DFT results

* ScNi2Si2 [I4/mmm, tetragonal], neutral Si(Ni) defect, 25-atom cell, from the pure elements: DFT-PBE formation enthalpy 1.2 eV
* MgLaHg2 [Fm-3m, cubic]: DFT-PBE DOS within ~0.2 eV of EF 0.496 states/eV per atom, ⟨vF⟩ 7.150 10⁵ m/s
* MoSiC2 [P3m1], neutral Mo vacancy (site 2 of 2), 32-atom cell: DFT-r2SCAN average outward displacement of the defect's nearest neighbors 0.027 angstrom, maximum atomic displacement in the host lattice 0.138 angstrom
* Fe4Co(100) [C2/m, monoclinic], 3.5 Å film: DFT-r2SCAN (remark: doubtful) DOS within ~0.2 eV of EF 1.809 states/eV per atom
* InGaTe2(11-20) [R-3m, rhombohedral], 8.5 Å film: vdW-DF-cx DOS within ~0.2 eV of EF 0.412 states/eV per atom
* TaWS2Se2 [P-6m2, hexagonal], Bi(Se) defect, 1 in 8: r2SCAN+rVV10 (remark: doubtful: the cells may differ in a second way, such as a distortion that only some of them made, so their differences needn't come from the stated change) DOS within ~0.4 eV of EF 0.431 states/eV per atom
* chromous fluoride(010) [P2_1/c, monoclinic], 4.6 Å film: DFT-PBEsol ⟨dNN⟩ 1.965 angstrom, slab thickness d between the centres of the outermost atoms 3.880 angstrom, smallest interatomic separation 1.947 angstrom
* elemental selenium [Pbam, orthorhombic], S(Se) defect, 1 in 32: DFT-PBE length of lattice vector a 4.518 angstrom, unit-cell edge length b 8.612 angstrom, cell parameter along the c axis 2.731 angstrom, average distance from the impurity site to its closest neighbour 2.225 angstrom, volumetric strain based on volume per atom 0.648 %
* TiW3C2N2 [P3m1]: DFT-PBE DOS within ~0.4 eV of EF 0.313 states/eV per atom
* WC-type vanadium(III) nitride: MACE-MPA-0 (machine-learned potential) heat of formation -1.0 eV/atom [experimental value: VN (Fm-3m): formation enthalpy -217.2 kJ/mol (298 K)]
* magnesioferrite (magnesium ferrite): DFT-r2SCAN (remark: not the ground state) largest local spin magnetic moment μ_spin 4.148 μ_B [experimental value: ordered moment 3.89 μB (spinel, for Fe, Fe3+ on tetrahedral A site, 14 mol% Mg on A sites, neutron diffraction)]
* Mo2Se3Te, freestanding sheet: RPBE electron affinity 3.7 eV
* BaPbO3 [Imma], neutral Pb vacancy, 30-atom cell: DFT-PBEsol average outward displacement of the defect's nearest neighbors 0.100 angstrom, maximum atomic displacement in the host lattice 0.262 angstrom
* Mg4Zn3O7 [C2/m]: rigid-ion Morse (force field) lowest zone-center optical phonon frequency (negative if imaginary) 157.4 cm^-1
* Ga3AlP4 [Amm2]: DFT-PBEsol calculated maximum bandgap in the neighbourhood of the Fermi energy 1.444 eV, calculated highest occupied to lowest unoccupied eigenvalue gap 1.444 eV
* Mg3SnSi2N6 [P31m]: PBE+D3 heat of formation -0.9 eV/atom
* ZrMoTe8(100) [P422, tetragonal], 12.9 Å film: DFT-PBE (remark: doubtful: it includes the strain energy of another functional's geometry) surface energy γ 0.1 J/m2
* TaNbAsP [Imm2, orthorhombic]: DFT-PBE average volume per atom 17 Å³ per atom
* Cd2SSe(11-20) [R3m, rhombohedral], 4.2 Å film: HSE06@PBE calculated min. direct gap 2.853 eV
* tungstia [P-42_1m, tetragonal], Ta(W) defect, 12.5% Ta: DFT-r2SCAN (remark: doubtful: the cells may differ in a second way, such as a distortion that only some of them made, so their differences needn't come from the stated change) length of lattice vector a 7.657 angstrom, cell parameter along the c axis 3.856 angstrom, mean distance between the dopant and its 6 nearest neighbours 1.973 angstrom, volumetric strain based on volume per atom 0.758 %
* LaTaO4 [P2/c], (010) surface, 17.0 Å film: PBE0@PBE calculated bandgap 6.7 eV
* CoCu4 [C2/m, monoclinic]: EAM (force field) Hill-averaged shear modulus GH 53.30 GPa, Young's modulus (Voigt–Reuss–Hill average) 140.9 GPa
* CaFe2Si4O12 [C2, monoclinic]: DFT-PBEsol (remark: not the ground state) calculated maximum bandgap in the neighbourhood of the Fermi energy 0.758 eV, calculated highest occupied to lowest unoccupied eigenvalue gap 0.758 eV
* Sc3In2AlN6 [C2/m, monoclinic]: DFT-PBE effective mass of electrons 0.57 m0